Calculated properties

* grain boundary diffusion of F in bcc W along the Σ5(310)[001] symmetric tilt boundary: r2SCAN meta-GGA (remark: this method missed its lab check) segregation energy relative to the most stable site in bulk W (negative = favourable) -2.91 eV
* N diffusion along the coincidence interface of W(001) with TiN(001), matched at 8:9 surface cells, rotated by 45°, TiN strained by -0.2% and -0.2%: RPBE (remark: the same calculation in r2SCAN missed its lab check; an idealized interface; metastable, as the host can rebuild around the defect) segregation energy relative to the most stable site in bulk W (negative = favourable) -3.15 eV